{"compound": "palladium at the Σ11 (332)[1-10] symmetric tilt boundary of body-centered cubic Mo", "system": "Γ = 1/0.93 atoms/nm²", "method": "r2SCAN meta-GGA", "remark": "not checked against measurements", "free-surface segregation energy from a substitutional site in bulk Mo (negative if bound) (solute at its most stable site on either fracture surface) [eV]": -1.76}